Computed values

1. NbCoTe2 (niobium cobalt telluride) (space group P21/c): GGA-PBE near-Fermi-level density of states (DOS, window half-width ≈ 0.4 eV) 0.819 states/eV per atom
2. La2RuFeSi2 (lanthanum ruthenium iron silicide) (space group P-4m2): WC near-Fermi-level density of states (DOS, window half-width ≈ 0.4 eV) 0.791 states/eV per atom
3. lithium gallium telluride (space group R3m): RPBE (remark: doubtful: it includes the strain energy of another functional's geometry) E_f -0.54 eV atom⁻¹
4. SnPbSi4Ge6 (space group C222): GGA-PBEsol E_f 0.11 eV atom⁻¹